DFT results

With HSE06 ΔSCF on r2SCAN geometries, we obtain for a Ga atom (neighbours O at 1.89, 1.92, 1.95 and 2.01 Å; H at 1.67 Å; nearest metal Ga at 3.00 Å; 1.67 Å from the defect) at interstitial H (charge -1; as H on metal; nearest metals Ga at 1.7 Å, Zn at 1.8 Å, Zn at 2.6 Å, In at 3.0 Å and Ga at 3.1 Å) in amorphous InGaZnO4 (cooled at 270 K/ps) (remark: not checked against measurements; a learned potential made the glass; usually not the lowest form at this charge; without the cell's charged background, about 0.2 eV higher per unit of positive charge) a core-level Ga 2p binding-energy shift (relative to its element's mean in the defect-free film) of -0.28 eV.